Computed values

compound  symmetry  method  states at Fermi level with spin-orbit coupling [per eV per atom]
monoclinic Pd₅Pb₃  C2/c  DFT-r2SCAN  0.55
Ba6SbI3Br2  C2/m  r²SCAN+rVV10  0.53
rhombohedral Au (gold)  R-3m  DFT-r2SCAN  0.28
orthorhombic Hf₂PdZn₃  Fmmm  DFT-r2SCAN  0.73